B at the Σ5 (310)[001] symmetric tilt grain boundary in fcc Cu, interstitial segregant, 2.47 atoms/nm² of boundary by DFT-r2SCAN => nearest-neighbor B-Cu distance (shortest) 2.10 Å, Bader-analysis charge state of the boron solute (negative = electrons gained) -0.36 e, grain boundary expansion relative to the clean boundary, measured along the boundary normal 0.09 Å